Formula  Symmetry  Case  Method  Remark  Result
C-type yttrium oxide  -  defect pair of an O vacancy and a H interstitial defect, charge +1, atom: Y with 5 O at 2.19 to 2.30 Å and 1 H at 2.38 Å, 2.4 Å from the defect  DFT-r2SCAN  the H fills the vacancy  Bader charge of Y (ground state) 2.17 e; change in the Bader charge of Y (from the perfect crystal) -0.03 e
wurtzite GaN  P63mc  Li on Ga's site next to a vacancy of N, charge 0, spin 1/2, about Cs symmetry, nucleus: Ga with 3 N at 1.90 to 1.91 Å, with the most spin, mean of 2 alike  r2SCAN on HSE06 geometries  this charge is never the stable one  quadrupole coupling eQVzz/h of ⁶⁹Ga 70.6 MHz; net spin on the atom (in its Voronoi cell) 0.193 electrons
a regular Si-Si bond near the interface of SiO2 on relaxed Si0.5Ge0.5(001)  -  0.7 Å into the Si0.5Ge0.5 from interface 2, total charge +1, reaction: Si-H-Si → Si-Si + H on a nearby anion  DFT-HSE06  one path at one site in one model; not checked against measurements  forward barrier 1.83 eV
the reaction N2H4* → NH2NH* + H* on Rh(211) precovered with 5.6 Cl per nm²  -  1.07 nm² cell  optB88-vdW//rev-vdW-DF2  the same calculation in rev-vdW-DF2 missed its lab check on clean surfaces' barriers; the layer rearranges into a higher form than its reference, and a lower one may exist; any barrier to entering the layer is left out  energy of the transition state relative to the gas-phase reactant -0.76 eV
gas-phase protolysis Ir(acac)3 + HI → Ir(acac)2I + Hacac  -  Hacac: acetylacetone (enol), acac: acetylacetonate  ωB97X-D3(BJ)  -  Ir-O distance (reacting bond in the first reactant) 2.01 Å; Ir-O Mayer bond order (reacting bond in the first reactant) 1.12; Hirshfeld charge on the Ir in the first reactant 0.36 e; H-I distance (reacting bond in the second reactant) 1.61 Å; H-I Mayer bond order (reacting bond in the second reactant) 0.99
hydroxylated m-ZrO2(001) with 7.5 bridging OH/nm²  -  those unreacted O-H bonds that were held in place (2 per cell) around the step O-H* + HfCl4 → O-HfCl3* + HCl, A_cell = 1.1 nm²  finite-field PBEsol  not checked against measurements; each bond is taken as a local mode  summed infrared intensity of their stretches (before the step, field normal to the surface) 4 km/mol
RuO4 on clean Ni(111)  -  molecularly adsorbed at 1.20 per nm²  r2SCAN+rVV10  -  deformation energy of the surface 0.30 eV; deformation energy of the adsorbate 5.91 eV; interaction energy of the deformed adsorbate and surface -10.97 eV; nonlocal dispersion term of the adsorption energy -0.49 eV; zero-point energy change on adsorption -0.01 eV; highest harmonic wavenumber of the adsorbate 990 cm-1
Ta2AlC  P63/mmc  interstitial Be  DFT-r2SCAN  -  magnetic moment of Be 0 μB; relaxation volume 4.1 Å³; shortest Be-Al distance 2.19 Å; shortest Be-Ta distance 2.76 Å
C_2O≡Si• center near the SiO2/3C-SiC(001) interface  -  0.7 Å into the 3C-SiC from interface 1  DFT-r2SCAN  one site in one model; the same calculation in HSE06 failed its lab check  effective correlation energy U (charge 0) 1.52 eV
orthorhombic iridium monosilicide  Pnma, orthorhombic  vacancy-assisted Al migration, Si sublattice, paired with V_Si, lattice parameters b < a < c, rich limits at the elemental references or the onset of spontaneous vacancy formation, other compounds not considered  RPBE on r2SCAN geometries  the same calculation in r2SCAN missed its lab check; diffusion in real samples may be far faster  activation energy of diffusion with equilibrium vacancies (Ir-rich) 2.86 eV; activation energy of diffusion with equilibrium vacancies (Si-rich) 4.19 eV
m-hafnium oxide  -  defect pair of Ca substituting for Hf and Si substituting for Hf, charge -1, spin 1/2, about C1 symmetry, nucleus: Hf with 7 O at 1.99 to 2.27 Å, 2.24 Å from the atom with the most spin  PBEsol on HSE06 geometries  this charge is never the stable one  net spin on the atom (in its Voronoi cell) -0.010 electrons
bare Co(0001) surface  -  C atom (bonded to 3 H and C; one of 2 alike) of intact adsorbed acetone, θ = 1.19 nm⁻²  PBEsol ΔSCF on r2SCAN+rVV10 geometries  not checked against measurements  core-level C 1s binding-energy shift (relative to C bonded to 3 H and C in gaseous acetone, after adding the adsorbate-free surface's work function) -1.59 eV
zinc blende gallium arsenide  F-43m, cubic  Mn substituting for Ga, charge 0, spin 2, about C3v symmetry, nucleus: Mn with 4 As at 2.50 to 2.52 Å, part of the defect and with the most spin  DFT-HSE06  not checked against measurements  quadrupole coupling eQVzz/h of ⁵⁵Mn 21.9 MHz; field-gradient asymmetry η 0.00
Rh(CH2CHCH2)(CO) on Al/Rh-terminated RhAl(110) with 4.9 preadsorbed AlCl per nm²  -  lateral cell area: 1.01 nm²  rev-vdW-DF2  an adsorbed state may be short-lived  net Bader charge on the adsorbate -1.53 e; work function change on adsorption -0.15 eV; highest harmonic wavenumber of the adsorbate 3130 cm-1
cubic zinc selenide  F-43m, cubic  pure shear stress on the (111) plane in the [1-10] direction  RPBE  -  true shear stress (at 42% shear strain) 4.58 GPa; true shear stress (at 45.5% shear strain) 4.21 GPa
a-In–Ga–Zn–O with cation ratio In:Ga:Zn = 1:3:6  -  O atom (bonded to 3 Ga; to 3 Ga and 1 Zn without the defect; 2.27 Å from the defect) at an O vacancy (charge +2; the missing O was bonded to 1 Ga and 3 Zn; nearest metals Zn at 2.2 Å, Ga at 2.3 Å, Zn at 2.5 Å, Zn at 2.6 Å and Ga at 3.1 Å)  HSE06 on r2SCAN geometries  such values missed their lab check; a learned potential made the glass; includes a lasting rearrangement of the glass  quadrupole coupling C_Q of ¹⁷O 5.93 MHz